a Ga vacancy near the interface of amorphous Al2O3 on β-Ga2O3(-201), 2.3 Å into the β-Ga2O3 from interface 1
functional: HISS
remark: one site in one model; includes a wider rearrangement of the stack; the same calculation in HSE06 missed its lab check
(+2/+1) defect level above EV of β-Ga2O3: 1.89 eV
(+2/-1) defect level above EV of β-Ga2O3: 1.98 eV
(+1/-1) defect level above EV of β-Ga2O3: 2.03 eV